* O-vacancy defect near the interface of an amorphous HfO2 film on amorphous SiO2, depth in a-SiO2 = 0.8 Å, relative to interface 1: HSE06 (remark: one site in one model; a metastable level; a nearby site is lower; a lower state of another sort isn't counted; this method missed its lab check) transition level above valence band of amorphous HfO2 (+2/+1) 2.48 eV
* bilayer of BiTeI (I-Bi-Te from the bottom) on BiTeI (Te-Bi-I from the bottom) in AbC AcB stacking, bottom-up stacking notation, uppercase anions: LDA (remark: not checked against measurements) valence band maximum relative to the vacuum above -5.634 eV, conduction band minimum relative to the vacuum above -4.306 eV
* α-cristobalite SiO2(101) with 4.9 single silanols per nm², band of the Si-Si stretch of Si bonded to three Cl and Si (mixed with the symmetric Si-Cl stretch of Cl bonded to Si; one mode per cell) at the reacting site after the step O-SiMe3* + Si2Cl6 → O-Si(SiCl3)Cl2* + SiMe3Cl (earlier: SiMe3(NMe2) binds at O-H and loses NMe2 as HNMe2; SiCl3 = trichlorosilyl), 1.6 nm² cell: PBEsol (remark: not checked against measurements; the product may have lower forms; rough, from few k-points) infrared intensity (per cell, summed over both in-plane directions) 60 km/mol
* gas-phase oxygen transfer TaHCp2 + N2O → TaH(O)Cp2 + N2: transition-state theory with Eckart tunneling on r2SCAN-D4//ωB97X-D3(BJ) (remark: the same calculation in ωB97M-V missed its lab check on rates; needs a change of spin, so may be far slower; another path, which needs no crossing of spins, may set the rate; overstated, as the saddle lies below the reactants; strong spin-orbit coupling is left out; a far lower saddle may exist) log10 of the rate constant in cm³ molecule⁻¹ s⁻¹ (100 °C, singlet path, high-pressure limit) -13.5, log10 of the rate constant in cm³ molecule⁻¹ s⁻¹ (200 °C, singlet path, high-pressure limit) -13.7, log10 of the rate constant in cm³ molecule⁻¹ s⁻¹ (300 °C, singlet path, high-pressure limit) -13.9, log10 of the rate constant in cm³ molecule⁻¹ s⁻¹ (400 °C, singlet path, high-pressure limit) -14.0
* titanium tantalum nitride TiTaN2 [I41/amd], point defect Rh_N, ordered phase of the alloy: r2SCAN (remark: not checked against measurements) solution energy (against bulk Rh and N2) 5.83 eV
* amorphous indium gallium zinc oxide with an atomic ratio of In:Ga:Zn = 10:1:1, O atom (bonded to 4 In; 3.31 Å from the defect) at an O vacancy (charge +2; the missing O was bonded to 3 In and 1 Ga; nearest metals Ga at 2.0 Å, In at 2.3 Å, In at 2.4 Å, In at 2.9 Å and In at 3.5 Å): LAK on r2SCAN geometries (remark: such values missed their lab check; a learned potential made the glass; includes a lasting rearrangement of the glass) quadrupole coupling C_Q of ¹⁷O -2.49 MHz
* interstitial H near the interface of Al2O3 on cation-terminated In0.5Ga0.5As(001), 0.1 Å into the amorphous Al2O3 from interface 1, the upper cation-terminated (001) face of In0.5Ga0.5As against Al2O3, bonded to 1 O at charge +1, bonded to 1 O at charge -1: TASK (remark: one site in one model; one charge is only metastable; the H stays a proton, with its electrons on the stack's own atoms; its depth differs with its charge; the same calculation in HSE06 missed its lab check) transition level above valence band of In0.5Ga0.5As (+1/0) 1.12 eV, transition level above valence band of In0.5Ga0.5As (+1/-1) 0.98 eV
* ordered Mg0.75Cd0.25Te [P-43m], point defect Ge_Te, ordered phase of the alloy, optimal growth conditions for incorporation, chemical potentials of 0 eV (Ge) and -1.03 eV (Te) relative to their elemental references: r2SCAN+rVV10 with HSE06 band edges (remark: not checked against measurements) formation energy with Fermi level at valence band top (charge +3) 1.21 eV, formation energy with Fermi level at valence band top (charge +2) 1.32 eV, formation energy with Fermi level at valence band top (charge +1) 2.03 eV, formation energy with Fermi level at valence band top (charge 0) 2.76 eV, formation energy with Fermi level at valence band top (charge -1) 4.23 eV, formation energy with Fermi level at valence band top (charge -2) 6.48 eV
* Co [P63/mmc], under uniaxial tension along [0001], all other stress components relaxed: r2SCAN (remark: past the first instability in PBEsol) true tensile stress (at 12.5% tensile strain) 27.9 GPa, true tensile stress (at 15% tensile strain) 30.4 GPa, true tensile stress (at 17.5% tensile strain) 32.1 GPa, true tensile stress (at 18.8% tensile strain) 32.9 GPa, true tensile stress (at 19.4% tensile strain) 33.4 GPa, true tensile stress (at 20% tensile strain) 33.9 GPa
* wurtzite AlN [P63mc], C_N-Hf_Al complex, charge +1, spin 1/2, about C3v symmetry, nucleus: Al with 4 N at 1.89 Å, 4.26 Å from the atom with the most spin, mean of 6 alike: HSE06 (remark: the isotropic part lacks core polarization) isotropic ²⁷Al hyperfine coupling a -0.06 MHz, axial ²⁷Al hyperfine coupling b (A∥ = a + 2b) 0.56 MHz
* gaseous SiCl3(OAc), name: (acetato)trichlorosilane: binary-encounter-Bethe (BEB) theory on G0W0 levels//ωB97X-D3(BJ) (remark: this method missed its lab check) peak total electron-impact ionization cross section 19.6 Å²
* MoCp2Cl2 adsorbed on Mo(110) precovered with 24.0 B per nm², 1.75 nm² cell: RPBE//rev-vdW-DF2 (remark: the same calculation in rev-vdW-DF2 missed its lab check on clean surfaces; an adsorbed state may be short-lived; it may split as it lands; the search may have missed a lower arrangement of the layer; the clean surface was searched harder than the layer; it binds differently on the clean surface) change in adsorption energy from the clean surface (positive if weaker) 0.27 eV